Task: estimate the r²SCAN+rVV10 result for monoclinic NH4VO2(SO4)·3H2O [P21].
Answer: elastic constant (C46) -1.9 GPa

Task: estimate the r2SCAN result for Ca3AgAl3Si2 [P-62m].
Answer: bulk modulus 67 GPa